First-principles data

Y5Al2Bi2 (Cmce) | r²SCAN+rVV10 | average partial charge on yttrium by Bader partitioning: 1.51 e | average partial charge on aluminum by Bader partitioning: -1.98 e | average partial charge on bismuth by Bader partitioning: -1.81 e